Computed values

Si vacancy with added H near the interface of SiO2 on the polar faces of 4H-SiC, 3.2 Å into the 4H-SiC from interface 1, the Si face, (0001), of 4H-SiC against SiO2
functional: HSE06
remark: one site in one model; one charge is only metastable; the defect moves or rebonds away from this site; this method missed its lab check
(+2/+1) charge transition level above the VBM of 4H-SiC: -0.05 eV

gaseous Ge(OH)3, name: trihydroxogermanium
functional: ωB97X-D3(BJ)
ZPE correction: 1.082 eV
harmonic frequency of the softest vibrational mode: 77 cm-1
highest harmonic vibrational frequency: 3881 cm-1

amorphous phase of Hf2Si2O5N2, reaction Si-N + H2O → Si-OH + H-N of one molecule with one Si-N bond, at one 1.69 Å bond picked as typical, with the attacked Si bonded to 3 O and 1 N, and the leaving N to 2 Si and 1 Hf at angles of 121° and 139° to the bond
functional: r2SCAN on r2SCAN+rVV10 geometries
remark: barely checked against measurements; a learned potential made the glass; probably about 0.2 eV too low, to judge by coupled cluster on molecules; the search is unsure in glasses with a metal; the attacked bond doesn't fully break
ΔE‡ (relative to the separated gas molecule and glass): 2.29 eV

gaseous V(O)Et3
functional: PBE0-D3(BJ)
coordination bond length V-O, central atom to ligand: 1.559 Å
coordination bond length V-C, central atom to ligand: 2.004 Å
IAO atomic charge at the V center: 1.33 e
q_Bader(V), central atom: 1.89 e